DFT results

formula  symmetry  system  theory  remark  result
paraelectric hexagonal YGaO3  -  under an applied pressure of 3 GPa  PBEsol  -  calculated Eg^dir 3.097 eV
Ba2ZrSnO6  P4/mmm, #123  -  rigid-ion Morse (force field)  -  average volume per atom 14.4 Å^3/atom
NaSr2SiCl  P4mm, #99  -  PBEsol  -  average volume per atom 42.0 Å^3/atom
AlBN2  P3m1  -3% biaxial strain in the (0001) plane  PBE  -  average volume per atom 7.9 Å^3/atom
ordered NbAs0.25P0.75  C2, #5  +4.5% [001]/[010] shear strain  r2SCAN  -  mean NN distance 2.528 Å; shortest Nb nearest-neighbour distance 2.507 Å; longest center-to-vertex distance in the Nb coordination polyhedron 2.619 Å
ferrous telluride (FeTe)  -  ultrathin sheet  r2SCAN  -  largest atomic spin magnetic moment 2.642 μB
Ti3TaNb2C6  P-6m2, #187  -  PBEsol  -  ΔEf -0.10 eV per atom
Fe2CoPt5  P4/mmm, #123  -  PET-OMat-S (machine-learned potential)  -  Hill shear modulus 90.63 GPa; E_VRH 231.7 GPa; elastic stiffness coefficient c11 336.5 GPa; elastic stiffness coefficient c12 66.18 GPa; elastic stiffness coefficient c13 128.5 GPa; elastic stiffness coefficient c33 248.2 GPa
nickel (Ni)  Fm-3m, #225  +1.5% [110]/[001] shear strain  PBE  -  mean NN distance 2.473 Å; shortest Ni nearest-neighbour distance 2.473 Å; longest center-to-vertex distance in the Ni coordination polyhedron 2.500 Å
TaMoS4  C2/m, #12  -1.5% strain applied along the [010] axis  optB88-vdW  -  calculated electronic band gap 0.00 eV
Li2ClF  P4/mmm, #123  +3% strain applied along the [100] axis  PET-OMAD-S (machine-learned potential)  without LO-TO splitting  top zone-centre optical mode 530 cm-1
W5Mo2N7  P-6m2, #187  +3% [0001]/[11-20] shear strain  PBEsol  -  mean NN distance 2.140 Å; shortest N nearest-neighbour distance 2.120 Å; longest center-to-vertex distance in the N coordination polyhedron 2.279 Å